Calculated properties

We ran r²SCAN+rVV10//rev-vdW-DF2 on Ti(cyclo[CCHCHCHCH])(CH3)2Cp adsorbed on N/Ti-terminated TiN(100) (remark: the same calculation in rev-vdW-DF2 missed its lab check) and found that its formation energy (reference species: Ti(s), CH$_{4}$(g), H$_{2}$(g)) is 11.60 eV.

When acac adsorbed on Sc/Si-terminated ScSi(010) (axes c < a < b) (acac: acetylacetonate) is calculated with r²SCAN+rVV10//rev-vdW-DF2 (remark: the same calculation in rev-vdW-DF2 missed its lab check; the program warned about an electronic state), the energy of formation from CH$_{4}$(g), H$_{2}$O(g) and H$_{2}$(g) is 2.74 eV.

When an O vacancy near the interface of HfO$_{2}$/SiO$_{2}$ on the (110) surface of Si (1.5 Å into the amorphous HfO2 from interface 2, the first interface of SiO2 with HfO2, at a site bonded to 3 Hf, Fermi level at the VBM of Si, against O2 molecules) is calculated with hybrid DFT (HSE06) (remark: one site in one model; not checked against measurements), the ΔH$_{f}$ (q = +1) is 5.11 eV and the ΔH$_{f}$ (q = 0) is 5.91 eV.

We ran RPBE//rev-vdW-DF2 on SiOC(CH$_{3}$)(CHC(CH$_{3}$)(O)) on NiSi(111) terminated by both Ni and Si (remark: the same calculation in rev-vdW-DF2 missed its lab check; the surface itself rearranges) and found that its formation energy relative to CH$_{4}$(g), H$_{2}$O(g), SiH$_{4}$(g) and H$_{2}$(g) is 5.21 eV.